Calculated properties

amorphous SiO2 with 4.1×10¹⁴ OH/cm², reaction O-H* + Hf(NO3)4 → O-Hf(NO3)3* + HNO3 at a full inhibitor layer of (dimethylamino)trimethylsilane (bound by SiMe3(NMe2) + H* → SiC3H9* + C2H7N; 2.8 per nm²), less one molecule per cell,, 10 Pa gas pressure, 1.45 nm² cell; transition-state theory on rev-vdW-DF2//r²SCAN+rVV10 (remark: not checked against measurements; one patch of a glass that a learned potential made; the slab has a lower form; with estimated vibrations); log10 of the net rate per site in s⁻¹, ignoring competing reactions (150 °C): -0.6; log10 of the net rate per site in s⁻¹, ignoring competing reactions (250 °C): -0.1; log10 of the net rate per site in s⁻¹, ignoring competing reactions (350 °C): 0.0